Calculated properties

step CCHCC* → CHCC* + C* on θ-CuAl2(101) terminated by both Al and Cu by harmonic transition-state theory on optB88-vdW//rev-vdW-DF2 (remark: the same calculation in rev-vdW-DF2 missed its lab check on barriers; the surface itself rearranges) => base-10 logarithm of the forward reaction rate constant in s⁻¹ at 200 °C 3.7, base-10 logarithm of the forward reaction rate constant in s⁻¹ at 300 °C 5.4, base-10 logarithm of the forward reaction rate constant in s⁻¹ at 400 °C 6.6, log10 of the site-normalized backward rate constant in s⁻¹ at unit coverages, 300 °C 3.5
amorphous Ga-Zn oxide (Ga:Zn = 1:5), O atom (bonded to 1 Ga and 2 Zn; 2.99 Å from the defect) at interstitial H (charge -1; as H on metal; nearest metals Zn at 1.7 Å, Zn at 1.8 Å, Zn at 2.9 Å, Zn at 3.0 Å and Ga at 3.1 Å) by LAK on r2SCAN geometries (remark: such values missed their lab check; a learned potential made the glass; usually not the lowest form at this charge) => ¹⁷O quadrupole coupling constant (C_Q) 4.18 MHz
4H polytype of SiC (P6₃mc) with titanium substituted for 2.78% of its carbon atoms (1.3×10²¹ dopants per cm³), uncharged dopants in a regular array, each on a quasi-cubic site next to 4 silicon atoms, r2SCAN lattice as before doping, mirror-only site symmetry, SOC ignored by HSE06 on r2SCAN geometries (remark: this method missed its lab check; other states lie between the host-like edges) => calculated shift in bandgap energy from the undoped to the doped crystal (host-like band edges) 0.146 eV
2H-AlN, C substituting for N (C_N), defect charge +5, off-center C resembling an interstitial next to a vacancy, scattering by free carriers excluded, 1e20 defects per cm³, mean over crystal directions by HSE06 (partly with r2SCAN force constants) + T-matrix and Boltzmann transport (remark: the same calculation in r2SCAN missed its lab check on dopants that give free carriers; the defect's scattering is probably a little low; the force constants are rough) => phononic thermal conductivity k_ph at 200 K 134 W/m·K, phononic thermal conductivity k_ph at 400 K 78.1 W/m·K, phononic thermal conductivity k_ph at 600 K 59.1 W/m·K
reaction ScCp2Cl(g) + 1/2 Si2H6(g) → ScSi(s) + 2 CpH(g) + HCl(g) by r2SCAN+rVV10//rev-vdW-DF2 (remark: this method missed its lab check, putting depositions too far uphill) => electronic reaction energy ΔE_r 2.66 eV, Gibbs free energy of reaction at 200 °C and 1 bar partial pressure of each gas 1.75 eV, Gibbs free energy of reaction at 300 °C and 1 bar partial pressure of each gas 1.55 eV, Gibbs free energy of reaction at 400 °C and 1 bar partial pressure of each gas 1.36 eV
zircon-type HfSiO4, B–Y complex (B_Si–Y_Hf), q = -1, S = 1/2, approximate Cs symmetry by r2SCAN on HSE06 geometries => combined contribution of all boron atoms to the net spin magnetisation -0.01 electrons, combined contribution of all hafnium atoms to the net spin magnetisation 0.00 electrons, combined contribution of all oxygen atoms to the net spin magnetisation 1.00 electrons, combined contribution of all silicon atoms to the net spin magnetisation 0.00 electrons, combined contribution of all yttrium atoms to the net spin magnetisation 0.01 electrons
In-Ga-Zn oxide (amorphous, 5:1:6 metal atomic ratio), O atom (bonded to 2 In and 2 Zn; 3.72 Å from the defect) at an O vacancy (charge +2; the missing O was bonded to 2 In and 1 Ga; nearest metals Ga at 1.8 Å, In at 2.4 Å, In at 2.6 Å, Zn at 3.2 Å and In at 3.5 Å) by r2SCAN meta-GGA (remark: such values missed their lab check; a learned potential made the glass) => ¹⁷O quadrupole coupling constant (C_Q) 4.50 MHz, quadrupolar asymmetry 0.21
cation-substituted wurtzite AlN with 12.5 Mg and 12.5 Hf atoms per 100 cation sites and the dopants filling whole columns normal to the basal plane, σ = 0, Al36Mg6Hf6N48 cell, uniform +P → layered hexagonal → −P switching by DFT-LDA (remark: the same calculation in r2SCAN+rVV10 missed its lab check; real films switch at far lower fields) => intrinsic coercive field from max. dE/dP along the path, forward switching 17.7 MV/cm, homogeneous-switching coercive field from the path's steepest slope, backward 17.0 MV/cm
the reaction Rh(CH2CHCH2)3* → Rh(CH2CHCH2)2(CH2CHCH)* + H* on Rh(211) precovered with 2.2 CH2CHCH2 per nm², 1.78 nm² cell by RPBE//rev-vdW-DF2 => transition-state level on the energy profile, with the gas-phase reactant as zero 1.95 eV, transition-state energy relative to that on the clean surface, both referenced to the gas phase 3.00 eV
a free-standing (211) film of 5 cation layers cut from antipolar orthorhombic (Pbca) HfO2, indexed on a 10.0 × 5.2 × 5.0 Å cell, at +1.5% biaxial strain, bare by LDA on r2SCAN+rVV10 geometries (remark: not checked against measurements; it may have no barrier to the lower form; only metastable) => surface energy γ (mean of both faces, relative to the equally strained crystal) 1.61 J m⁻², energy difference ΔE relative to the undeformed monoclinic (P21/c) bulk crystal 528.6 meV per cation, abs. face-to-face vacuum-level offset 0.00 eV
monoclinic ZrO2 (P21/c, #14), La–N complex (La_Zr–N_O), charge +1, spin 1/2, on the O site with 3 Zr at a mean 2.09 Å, about C1 symmetry, nucleus: Zr with 7 O at 2.06 to 2.33 Å, 3.22 Å from the atom with the most spin by HSE06 hybrid DFT (remark: the isotropic part is numerically unsure by about 3 MHz; the isotropic part lacks core polarization) => ⁹¹Zr isotropic hyperfine coupling constant -12.9 MHz
O-substituted BAs (F-43m, As-site dopant fraction 6.25%, dopant concentration 2.3×10²¹ cm⁻³), periodic impurities in the neutral charge state, lattice vectors from r2SCAN before doping, defect point group C_2v, SOC off by HSE06 on r2SCAN geometries (remark: not checked against measurements; the valence band edge is ill-defined) => doping-induced energy shift of the lowest VBM sublevel, majority spin -0.466 eV, spectral weight of the lowest level of the split valence band edge (majority spin) 8 %, shift of the second-lowest majority-spin VBM-derived level upon doping -0.408 eV, spectral weight of the second-lowest-energy component of the split valence band maximum in the majority-spin channel 27 %, doping-induced shift of the third-lowest level of the split top of the valence band, majority-spin -0.269 eV, spectral weight of the third-lowest level into which the valence band edge splits, majority spin 18 %
CsCl-type IrAl(110) / 4 atomic planes of rock-salt TiN(001) / CsCl-type IrAl(110) junction, bottom/middle/top, surface cell ratio 7:10:7, ε_max = 0.6%, in-plane rotation of close-packed rows between adjacent crystals 9° (lower interface), 9° (upper interface) by r2SCAN meta-GGA (remark: this method missed its lab check; an idealized interface) => work of adhesion between the TiN and the upper IrAl 1.51 J m⁻²
polar orthorhombic (Pca21) Hf0.5Zr0.5O2, (011) film at -1% biaxial strain, one quasi-random Hf16Zr16O64 cell, uniform polarization reversal through the tetragonal structure by DFT (PBEsol) (remark: the same calculation in r2SCAN+rVV10 missed its lab check; real films switch at far lower fields) => intrinsic coercive field from max. dE/dP along the path, forward switching 13.8 MV/cm, homogeneous-switching coercive field from the path's steepest slope, backward 13.7 MV/cm
In-Ga-Zn oxide (amorphous, 1:3:6 metal atomic ratio), O atom (neighbours Zn at 2.00 Å (which has 4 O), Zn at 2.04 Å (5 O), In at 2.28 Å (5 O), Zn at 2.37 Å (4 O), In at 2.53 Å (5 O); 2.25 Å from the defect) at an O vacancy with one H 2.8 Å away (charge 0; as H on metal; the missing O was bonded to 2 In, 1 Ga and 1 Zn; the metals nearest to the vacant site are In at 1.2 Å, Zn at 1.9 Å, Ga at 2.5 Å, In at 3.2 Å and Zn at 3.4 Å) by LAK on r2SCAN geometries (remark: not checked against measurements; a learned potential made the glass; it may ionize in a larger cell; this form is never the stable one in HSE06) => contact hyperfine parameter for O-17 -126 MHz, ¹⁷O hyperfine tensor eigenvalue closest to zero -114 MHz, intermediate-magnitude ¹⁷O A-tensor principal component -114 MHz, principal value of A(¹⁷O) with the largest magnitude -151 MHz
cubic SrTiO3:Ge (Pm-3m) with Ge_Ti on 3.7% of Ti sites, 6.2×10²⁰ cm⁻³, neutral dopants in a periodic supercell, undoped r2SCAN lattice parameters, without SOC by LAK on r2SCAN geometries (remark: not checked against measurements) => ΔE_V on doping (host-core aligned) 0.009 eV, unfolded spectral weight of the valence band maximum 100 %, germanium character of the valence band edge 0.0 %, ΔE_C on doping (host-core aligned) 0.023 eV, retained spectral weight at the conduction band minimum (CBM) 88 %, Ge character of the CBM 0.0 %